At the LDA level, CsHF (C2/m) (-0.75% uniaxial strain along [100]) (remark: doubtful: it relaxed to a cell whose proportions differ from the given one's by over 8%) shows an elastic strain energy of 0.203 meV/atom and an applied uniaxial stress (σ > 0 for tension) of -0.450 GPa.